r²SCAN+D3 predicts that tellurium disulfide [#166] has a theoretical dE_g/d ln V of 0.82 eV, a band gap pressure coefficient of -31.0 meV per GPa and a theoretical change in the minimum direct gap per unit volumetric strain of 3.35 eV.